Within HSE06 (partly with r²SCAN force constants) + T-matrix and Boltzmann transport, a Se atom occupying an O lattice site (SeO) in tetragonal rutile tin(IV) oxide (neutral, Se relaxed off-center, defect concentration 1 × 10²⁰ cm⁻³) (remark: the same calculation in r2SCAN missed its lab check) is found to have a phonon thermal conductivity normal to the c-axis at 300 K of 28.2 W/m·K and a phonon thermal conductivity parallel to the c-axis at T = 300 K of 42.0 W/m·K.

Within HSE, Zn on Al's site next to Zr on Al's site in α-Al2O3 (R-3c) (charge +1, spin 1/2, about C1 symmetry, nucleus: Zr with 6 O at 1.96 to 2.19 Å, part of the defect, 4.28 Å from the atom with the most spin) (remark: the isotropic part is numerically unsure by about 3 MHz; the isotropic part lacks core polarization) is found to have a ⁹¹Zr isotropic hyperfine coupling constant of 0.15 MHz.

Within r²SCAN+rVV10, the reaction HCl(g) → HCl(surface, split or whole) on 4H-SiC(000-1) with one H on each top C atom, after adsorbing 3.1 HCl per nm² (0.98 nm² supercell) (remark: this method missed its lab check on metals; a rebuilt layer, which a real surface needn't reach; on the hexagonally stacked one of this polytype's two terraces) is found to have an average reaction energy from zero to this coverage of -0.74 eV and an avg. reaction energy, initial coverage 2.0 nm⁻², final coverage as stated of -1.26 eV.

Within HISS, a Hf atom occupying an In lattice site neighboring a W atom occupying an In lattice site (HfIn–WIn) in monoclinic indium gallium zinc oxide (P2/m) (cation-ordered, two In sites, one 6-fold O-coordinated at a mean 2.19 Å, the other 6-fold O-coordinated at a mean 2.19 Å, total moment 1 μB (charge +3) and 2 μB (charge +2), metastable at charge +2) (remark: the pair isn't bound at some charges; such values missed their lab check) is found to have a vertical photoionization energy for electron emission from charge state +2 of 2.20 eV and an E_em for hole capture at q = +2 (vertical, if radiative) of 1.84 eV.

An O atom (bonded to 4 Zn at 1.96 to 2.08 Å) in amorphous indium-zinc oxide (1:3 In:Zn) (pristine, quenched model 6) was studied in LAK on r²SCAN geometries (remark: such values missed their lab check; a learned potential made the glass), where its ¹⁷O quadrupole coupling constant (C_Q) equals 1.73 MHz.

Within RPBE//r²SCAN+rVV10, the ligand transfer F* + SiCl4 → Cl* + SiFCl3, which hands Cl to a top Hf atom (originally bonded to 6 F; already with 1 Cl in place of as many F) on (100) facet of HfF4 (1.52 nm² supercell) (remark: r2SCAN+rVV10 missed its lab check on barriers) is found to have a ΔE‡ relative to the adsorbed state of 1.14 eV, a relative energy of the transition state, with the separated reactants as zero of 1.80 eV, a reverse barrier from the adsorbed products of 0.87 eV and an overall barrier height with desorption, max(E_j − E_i) for state j after state i of 1.80 eV.

The reaction In* + F* + Hdmae(g) → In(dmae)* + HF(g) (dmae = 2-dimethylaminoethoxide) at a top In atom (originally bonded to 3 O and 3 F) on fluorinated (111)-oriented slab of bixbyite In2O3 with 3.4 × 10¹⁴ fluorine atoms per cm² (1.78 nm² supercell) was studied in rev-vdW-DF2//r²SCAN+rVV10 (remark: not checked against measurements), where its reaction energy of the ligand uptake step equals -0.62 eV.

Within harmonic transition-state theory on RPBE//rev-vdW-DF2, N2H4* → NH2NH* + H* on Ir(111) precovered with 2.9 CH2CHCH2/nm² (supercell area of 1.03 nm²) (remark: the layer rearranges into a higher form than its reference, and a lower one may exist) is found to have a log10(k_rev/s⁻¹) at 300 °C, per site at unit coverages of 7.0.